Calculated properties

polar orthorhombic (Pca21) HfO2 with La on 6.25% of the cation sites, Ce on 3.12% of the cation sites and compensating vacancies on 1.56% of the O sites, stress-free, one quasi-random Hf29La2CeO63 cell; DFT-r2SCAN (remark: not checked against measurements); a-axis lattice parameter: 5.285 Å; b-axis length: 5.070 Å; c-axis length: 5.128 Å
gaseous HfHF, name: fluorohydridohafnium; ωB97M-V//ωB97X-D3(BJ); Hf 5d character of the added electron's orbital in the geometry-optimised anion: 90 %; Hf 6s character of the added electron's orbital in the geometry-optimised anion: 4 %; contribution from outside the free atoms' occupied shells to the extra electron's orbital in the optimised anion: 6 %; r_rms (added-electron orbital, anion at its optimized geometry): 1.6 Å
diamond cubic Si (Fd-3m), Te on Si's site, charge +1, spin 1/2, about Td symmetry, nucleus: Si with 4 Si at 2.36 Å, 5.91 Å from the atom with the most spin, mean of 12 alike; r²SCAN on HSE06 geometries (remark: probably depends on the cell's size; sensitive to the k-mesh; rough, as it's sensitive to the k-mesh; the isotropic part lacks core polarization); isotropic hyperfine constant a(²⁹Si): -4.69 MHz; anisotropic ²⁹Si hyperfine constant b (A∥ = a + 2b): -0.20 MHz
amorphous oxide with a metal composition of In:Ga:Zn = 10:1:1, O atom (bonded to 2 In and 1 Ga; 1.96 Å from the defect) at interstitial H (charge -1; as a hydroxyl; nearest metals In at 2.6 Å, Ga at 2.7 Å, In at 2.7 Å, In at 3.1 Å and Zn at 3.2 Å); DFT-r2SCAN (remark: such values missed their lab check; a learned potential made the glass; metals trap two of the electrons, and in HSE06 such forms are almost never as stable as charge +1; includes a lasting rearrangement of the glass); C_Q (e²qQ/h) of ¹⁷O: 3.45 MHz; EFG asymmetry parameter η: 0.61
Ta(C₂H₄)(CH₃)₃Cl on Al-terminated Al₃Ta(110); rev-vdW-DF2; closest Ta(ads)–Al(surf) contact: 2.88 Å; minimum Ta(ads)-Ta(surf) bond distance: 3.01 Å; closest C(ads)–Al(surf) contact: 2.07 Å; closest Cl(ads)–Al(surf) contact: 2.30 Å; longest Ta–C bond in the adsorbed species: 2.57 Å; r(C–C) within the adsorbate: 1.48 Å
gas-phase unimolecular decomposition of the Fe(C₄H₆)(CO)₃ cation to the Fe(C₄H₆)(CO)₂ cation and neutral CO, ligand: butadiene; ωB97M-V//ωB97X-D3(BJ) (remark: not checked against measurements; far from the other functionals; the double hybrid and the other functionals disagree; a ground state's spin is unsure); D(0 K): 0.95 eV
oxygen vacancy near the a-SiO₂/a-InGaZnO₄ interface (model 2), 0.4 Å into the amorphous SiO2 from interface 1, total charge +1, reaction: H in the O vacancy → the vacancy + H on a nearby anion; HSE06 + transition-state theory with a kT/h prefactor (remark: one path at one site in one model; an end point may not be fully relaxed; may include a change elsewhere in the stack; more than one step, with one saddle converged; not checked against measurements); common logarithm of the forward rate coefficient in s⁻¹, with zero-point correction, at 125 °C: -16.5; common logarithm of the forward rate coefficient in s⁻¹, with zero-point correction, at 400 °C: -4.2
Al3Sc (Pm-3m), randomly placed Sc vacancies, 12.0 per 100 lattice sites, or 48% of the Sc sites, atoms at rest, averaged over directions; r²SCAN + Kubo-Greenwood on PBEsol geometries (remark: not checked against measurements); ρ_res: 70.2 μΩ-cm; concentration-normalised residual resistivity of the defects: 5.8 μΩ cm per % of sites
Cl substituting for Ni at the coincidence interface of NiAl(110) with bcc Ta(110), one solute atom per 0.70 nm², matched at 2:3 surface cells, rotated by 0°, Ta strained by 0.1% and 0.1%; RPBE (remark: the same calculation in r2SCAN missed its lab check; an idealized interface, with no sites tried inside the Ta; the conductor would break within itself first); solute-induced change in the work of separation per solute atom in the Rice-Wang model, solute on the NiAl side after fracture (negative = embrittling): -2.90 eV
quartz (silica) (P3₂21), carbon dopant on a silicon site complexed with a phosphorus dopant on a silicon site, charge +1, atom: O with 1 P at 1.47 Å, 1.5 Å from the defect; HSE06 ΔSCF on r²SCAN geometries (remark: such values missed their lab check); O 1s core-level shift (CLS) referenced to the ideal bulk crystal: -0.67 eV
reaction S(O)H(g) + e⁻ → SH⁺(g) + O(g) + 2e⁻; r²SCAN-D4//ωB97X-D3(BJ) (remark: not checked against measurements); thermochemical threshold Eth(0 K): 14.75 eV
gaseous SiHFBrI, name: bromofluoroiodosilane; PBE0-D3(BJ)//ωB97X-D3(BJ) (remark: not checked against measurements); adiabatic electron affinity (AEA): 1.05 eV; anion VDE: 2.67 eV
TaOBr + Br⁻ channel of DEA to gaseous TaOBr₂; CCSD(T)//ωB97X-D3(BJ) (remark: not checked against measurements; a ground state's spin is unsure); thermochemical threshold Eth(0 K): 1.33 eV
CH₃NHCH₂ on Si-terminated CoSi₂(111); r²SCAN+rVV10//rev-vdW-DF2 (remark: the same calculation in rev-vdW-DF2 missed its lab check); ΔEf (vs. CH₄(g), NH₃(g), H₂(g)): 1.41 eV
gas-phase dissociation Ir(cod) → Ir + cod, cod: 1,5-cyclooctadiene; r²SCAN-D4//ωB97X-D3(BJ) (remark: not checked against measurements; includes a large, rough spin-orbit shift); 0 K bond dissociation energy: 3.54 eV
an O vacancy in amorphous In-Ga-Zn oxide (In:Ga:Zn = 2:3:1), 174-atom sample no. 4; r²SCAN + transition-state theory (remark: a learned potential made the glass; not checked against measurements; corrected for the glass's own relaxation); log D (base 10, D in cm²/s) for the +2 charge state at 100 °C: -18.8; log D (base 10, D in cm²/s) for the +2 charge state at 200 °C: -14.9; log D (base 10, D in cm²/s) for the +2 charge state at 300 °C: -12.4; log D (base 10, D in cm²/s) for the +2 charge state at 400 °C: -10.7
the aqueous equilibrium [SnF4(H2O)2] + F⁻ ⇌ [SnF5(H2O)]⁻ + H2O; ωB97M-V/C-PCM//B3LYP-D4 with no outer waters (remark: the same calculation in ωB97M-V/SMD missed its lab check); log10 of the complex formation constant at 25 °C: 22.9
the gas-phase reaction Sb(NEt2)3 → Sb(NHEt)(NEt2)2 + C2H4; PBE0-D3(BJ) (remark: not checked against measurements); Δ‡H at 298 K (one step): 251.5 kJ/mol; one-step activation entropy at 298 K and 1 bar: -3 J/(mol K)
trigonal ZrCu₂P₂ (P3̄m1), geometry optimized at the r²SCAN level; DFT-r2SCAN; ρ₀λ product along a (constant mean free path approximation): 51.5 ×10⁻¹⁶ Ω m²; ρ₀λ product along c (constant mean free path approximation): 31.4 ×10⁻¹⁶ Ω m²; ρ·λ (constant-MFP model, with ρ taken as 3/Tr σ): 42.4 ×10⁻¹⁶ Ω m²
bare RuAl(110), W atom (bonded to 6 C, and to 2 Al of the surface) of intact adsorbed W(CO)6, coverage 1.00 per nm²; r²SCAN ΔSCF on r²SCAN+rVV10 geometries (remark: its lab check passed, but had no case like this; its calibration, in a metal, may not carry over; at best metastable, as a reacted form is lower; less sure for a transition metal in a compound); tungsten 4f7/2 electron binding energy below the Fermi level after calibration against a single experimental peak: 31.15 eV
one Ru atom on free-standing monolayer 1H-WS2 with a vacancy of one W and all its six S neighbours; HSE06+rVV10 on r²SCAN+rVV10 geometries (remark: the same calculation in r2SCAN+rVV10 missed its lab check; the empty opening is metastable); binding strength at the deepest site, measured from the isolated atom (positive if bound): 6.77 eV; energy change from an adatom on the pristine sheet to the most stable site: -4.55 eV
4H-SiC (P63mc), vacancy of Si next to interstitial H, 4H polytype, charge -2, spin 1/2, on the quasi-cubic site of Si, about C1 symmetry, nucleus: C with 3 Si at 1.78 to 1.79 Å, 3.39 Å from the atom with the most spin; DFT-HSE06; principal ¹³C hyperfine coupling constant of smallest magnitude: 8.88 MHz; intermediate-magnitude principal value of the ¹³C hyperfine tensor: 9.00 MHz; A(¹³C) principal value (largest in magnitude): 25.0 MHz; core spin-polarisation contribution to the ¹³C Fermi contact term: -5.73 MHz
Co(0001) bearing 4.8 terrace Br per nm², etch step *CoBr + *Br → CoBr2(g) (the Co is an adatom, and takes Br from the terrace), 0.84 nm² slab cell; rev-vdW-DF2//r²SCAN+rVV10 (remark: not checked against measurements); E_rxn to the adsorbed product (lowest-energy configuration found): -0.28 eV
hexagonal Ru (ruthenium) (P6₃/mmc), hydrogen atoms inserted at random interstitial positions, c = 3.1/100 per lattice site, no phonons, direction-averaged; LDA + Kubo-Greenwood on PBEsol geometries (remark: not checked against measurements; the extrapolation to zero broadening is over 20% unsure; may be somewhat high, as the method gives the perfect crystal a resistivity too); ρ_res: 1.1 μΩ-cm; concentration-normalised residual resistivity of the defects: 0.35 μΩ cm per % of sites